Q: What does DFT-r2SCAN give for Pt3Rh (space group Cmmm)?
A: The electron-phonon mass enhancement parameter λ is 0.650 and the electron mean free path at 300 K is 3.850 nm.

Q: What does DFT-PBEsol give for CuSbTe (space group Pmn2_1) (same cell size and shape as NiSbTe)?
A: The electron-phonon mass enhancement parameter λ is 0.611 and the electron mean free path at 300 K is 6.037 nm.

Q: What does DFT-PBEsol give for C54 titanium disilicide (under biaxial strain of +2% in the (010) plane)?
A: The electron-phonon mass enhancement parameter λ is 0.288 and the electron mean free path at 300 K is 11.01 nm.

Task: estimate the DFT-r2SCAN result for PtIr3 (space group Cmmm).
Answer: electron-phonon mass enhancement parameter λ 0.491 and electron mean free path at 300 K 5.661 nm

Task: estimate the DFT-r2SCAN result for ZrAgPdAl (space group F-43m).
Answer: electron-phonon mass enhancement parameter λ 0.632 and electron mean free path at 300 K 3.900 nm

Q: What does DFT-r2SCAN give for YCu4Ga (space group Cmmm)?
A: The electron-phonon mass enhancement parameter λ is 0.339 and the electron mean free path at 300 K is 9.451 nm.

Q: What does DFT-PBEsol give for La2RhGe (space group Amm2) (remark: doubtful)?
A: The electron-phonon mass enhancement parameter λ is 2.040 and the electron mean free path at 300 K is 0.879 nm.

Q: What does DFT-PBEsol give for Ir3Mg (space group Cmmm) (on the lattice of Ir3Zn)?
A: The electron-phonon mass enhancement parameter λ is 0.489 and the electron mean free path at 300 K is 5.481 nm.

Task: estimate the DFT-r2SCAN result for Mo (molybdenum) (under biaxial strain of +0.8% in the (110) plane).
Answer: electron-phonon mass enhancement parameter λ 0.426 and electron mean free path at 300 K 12.94 nm
In experiments on unstrained Mo (bcc, Im-3m), the electron–phonon coupling constant is 0.41 (by McMillan's formula, from McMillan equation with mu* = 0.13).

Q: What does DFT-r2SCAN give for PtPdGeSi (space group Pmn2_1)?
A: The electron-phonon mass enhancement parameter λ is 0.410 and the electron mean free path at 300 K is 7.793 nm.

Task: estimate the DFT-r2SCAN result for ZrV4W (space group F-43m) (remark: doubtful).
Answer: electron-phonon mass enhancement parameter λ 1.030 and electron mean free path at 300 K 1.232 nm

Task: estimate the DFT-r2SCAN result for Ta2WMoC4 (space group Pmm2).
Answer: electron-phonon mass enhancement parameter λ 1.410 and electron mean free path at 300 K 2.417 nm

Q: What does DFT-r2SCAN give for Sr2HfAlO6 (space group Fm-3m)?
A: The electron-phonon mass enhancement parameter λ is 0.146 and the electron mean free path at 300 K is 6.975 nm.

Q: What does DFT-r2SCAN give for CaInAuAl (space group Cmc2_1)?
A: The electron-phonon mass enhancement parameter λ is 0.311 and the electron mean free path at 300 K is 13.79 nm.

Task: estimate the DFT-r2SCAN result for NbW2VC4 (space group Cmm2).
Answer: electron-phonon mass enhancement parameter λ 0.820 and electron mean free path at 300 K 2.343 nm

Task: estimate the DFT-r2SCAN result for VMoSi (space group Ima2).
Answer: electron-phonon mass enhancement parameter λ 0.604 and electron mean free path at 300 K 2.670 nm